compound, space group, case, method, remark, result
tetragonal niobium vanadium fluoride (NbVF₆), "I4/mmm, no. 139", -, LDA, -, net magnetic moment μ 0.00 μB/atom
rhombohedral potassium zinc antimonide (K₄ZnSb₂), "R3̄m, no. 166", +2% biaxial strain in the (10-10) plane, r2SCAN, without LO-TO splitting, maximum zone-center phonon frequency (no LO-TO splitting) 277 cm^-1
tetragonal Sc₂ZnGeN₄, "I4̄, no. 82", -, HSE06, -, calculated direct band gap 4.180 eV
tetragonal intermetallic Y₃Pd₂Cu, "P4/mmm, no. 123", -, PET-OMat-S (machine-learned potential), -, elastic tensor component C44 30.05 GPa; ν_VRH 0.344; longitudinal sound speed in the polycrystalline material 4.071 km/s; transverse sound velocity vt of the polycrystalline aggregate 1.988 km/s; Debye temperature from elastic constants 239.1 K
orthorhombic HgCu₂GeS₂Te₂, "Fmm2, no. 42", +0.8% biaxial strain in the (010) plane, r2SCAN, without LO-TO splitting, maximum zone-center phonon frequency (no LO-TO splitting) 307 cm^-1
chalcopyrite cadmium germanium diphosphide, "I4̄2d, no. 122", -1% biaxial strain in the (110) plane, PBEsol, without LO-TO splitting, maximum zone-center phonon frequency (no LO-TO splitting) 385 cm^-1
Ti2AgAl8, P4/mmm, -, SCAN, doubtful: it includes the strain energy of another functional's geometry, formation energy from the elements -0.25 eV/atom
tetragonal intermetallic Ag₅Y, "P4/mmm, no. 123", on the lattice of Mg5Y, PBEsol, -, ρλ along the c-axis 14.03 10⁻¹⁶ Ω m²